DFT results

r²SCAN predicts that Ir (fcc) sigma-7 (321)[-111] symmetric tilt grain boundary with O solute (Ir substitutional site, 0.8 Å off the boundary plane, 1 solute/0.83 nm²) (remark: this method missed its lab check; the solute relaxes over 1 Å off that site) has an energy change on moving the solute from a substitutional site in bulk Ir to the segregation site of -0.85 eV.